First-principles data

In2Ge3Te3O18 (No. 150); HSE06; formation energy from the elements -1.3 eV/atom
K2Be3S4 (No. 72); r²SCAN; formation energy from the elements -1.3 eV/atom
β-Y2Si2O7; LDA; formation energy from the elements -3.6 eV/atom
LiAlF4 (P21/c); r²SCAN; formation energy from the elements -3.7 eV/atom
Ba5Nb2O10 (No. 1); r²SCAN; formation energy from the elements -3.0 eV/atom
U2RhHg2 (No. 139); r²SCAN; formation energy from the elements -0.2 eV/atom
ordered LiBr0.25Cl0.75 (No. 215); r²SCAN; formation energy from the elements -2.0 eV/atom
Ni7Cd2B7 (Imma); r²SCAN; formation energy from the elements -0.2 eV/atom